Simulation summary

alpha-quartz silica (space group P3₂21), Nb_{Si}, charge -1, spin 1, about C2 symmetry, nucleus: O with 1 Si at 1.58 Å and 1 Nb at 2.02 Å, 2.02 Å from the atom with the most spin, mean of 2 alike
functional: HSE06
¹⁷O isotropic hyperfine coupling constant: 2.27 MHz
¹⁷O axial hyperfine parameter b with A∥ = a + 2b: 2.94 MHz
¹⁷O C_Q: -2.83 MHz
η_EFG: 0.48
integrated spin magnetization in the atom's Voronoi volume: 0.104 electrons
spin-up minus spin-down p occupation in the atom's PAW sphere: 0.037 electrons